* W5Nb3 [#229], neutral point defect V_Nb, niobium-rich, 32 atoms/cell: hybrid DFT (HSE06) (remark: doubtful: it includes the strain energy of another functional's geometry) formation energy 5.6 eV